Calculated properties

Q: What does LAK give for Hf2Ti2CN3 [No. 160]?
A: The electronic density of states near the Fermi level (within about 0.2 eV) is 0.351 states/eV per atom.

Q: What does r²SCAN give for AgNiAu2 [No. 25] (external pressure of 16 GPa)?
A: The electronic density of states near the Fermi level (within about 0.2 eV) is 0.622 states/eV per atom and the mean Fermi velocity ⟨vF⟩ is 4.392 10⁵ m/s.